Simulation summary

| Crystal | Space group | Method | Result | lab value |
|---|---|---|---|---|
| L12 Fe3Ni | - | r²SCAN | theoretical density 8.06 g/cm³; formation energy ΔE_cp relative to the most competing phases 85 meV per atom; cohesive energy 4.64 eV per atom; N(E_F) 0.97 per eV per atom | - |
| triclinic Cr8O21 | P-1, no. 2 | r2SCAN+U | theoretical density 3.08 g/cm³; formation energy ΔE_cp relative to the most competing phases 38 meV per atom | - |
| Ba3(BO3)As | P63/mmc | r2SCAN+rVV10 | theoretical density 4.99 g/cm³; formation energy ΔE_cp relative to the most competing phases -43 meV per atom; cohesive energy 5.65 eV per atom | - |
| Sc3PtCu2 | P-3m1 | r²SCAN | theoretical density 7.36 g/cm³; formation energy ΔE_cp relative to the most competing phases 0 meV per atom; cohesive energy 4.91 eV per atom; N(E_F) 0.61 per eV per atom | - |
| Ni6SiAs | Cmcm | r²SCAN | theoretical density 8.76 g/cm³; formation energy ΔE_cp relative to the most competing phases 36 meV per atom; cohesive energy 4.71 eV per atom; N(E_F) 0.51 per eV per atom | - |
| tetragonal TiTaSe | P4/nmm, no. 129 | r²SCAN | theoretical density 8.91 g/cm³; formation energy ΔE_cp relative to the most competing phases 5 meV per atom; cohesive energy 5.91 eV per atom; N(E_F) 0.55 per eV per atom | - |
| Mg2HgCdTe4 | I-42m | r2SCAN+rVV10 | theoretical density 5.30 g/cm³; formation energy ΔE_cp relative to the most competing phases 8 meV per atom; cohesive energy 2.62 eV per atom | - |
| orthorhombic MnGe2Se4 | Pnma, no. 62 | r²SCAN | theoretical density 4.80 g/cm³; formation energy ΔE_cp relative to the most competing phases 39 meV per atom; cohesive energy 3.45 eV per atom | - |
| tetragonal RbCuMnS2 | I-4m2, no. 119 | r²SCAN | theoretical density 4.15 g/cm³; formation energy ΔE_cp relative to the most competing phases -14 meV per atom; cohesive energy 3.80 eV per atom | - |
| monoclinic Sr3Fe2MoO9 | C2/m, no. 12 | r²SCAN | theoretical density 5.59 g/cm³; formation energy ΔE_cp relative to the most competing phases 9 meV per atom; cohesive energy 5.58 eV per atom | - |
| Pd4AuBi | C2/m | r²SCAN | theoretical density 13.61 g/cm³; cohesive energy 3.86 eV per atom; N(E_F) 0.44 per eV per atom | - |
| tetragonal Hf3GeO8 | I-42m, no. 121 | r2SCAN+rVV10 | theoretical density 9.50 g/cm³; formation energy ΔE_cp relative to the most competing phases 10 meV per atom; cohesive energy 7.28 eV per atom | - |
| orthorhombic LuMnGe2 | Cmmm, no. 65 | r²SCAN | theoretical density 8.72 g/cm³; formation energy ΔE_cp relative to the most competing phases -18 meV per atom; cohesive energy 4.38 eV per atom; N(E_F) 0.34 per eV per atom | - |
| β-NaFeO2-type LiInS2 | - | r²SCAN | theoretical density 3.37 g/cm³; formation energy ΔE_cp relative to the most competing phases -63 meV per atom; cohesive energy 3.61 eV per atom | density = 3.44 g/cm³ (single crystal, annealed, rose-coloured) |
| tetragonal Fe5Ga2Si | I4/mmm, no. 139 | r²SCAN | theoretical density 7.58 g/cm³; formation energy ΔE_cp relative to the most competing phases 47 meV per atom; cohesive energy 4.33 eV per atom; N(E_F) 0.55 per eV per atom | - |
| rhombohedral CdIn4Sb4S | R3m, no. 160 | r2SCAN+rVV10 | theoretical density 5.51 g/cm³; formation energy ΔE_cp relative to the most competing phases 36 meV per atom; cohesive energy 2.90 eV per atom | - |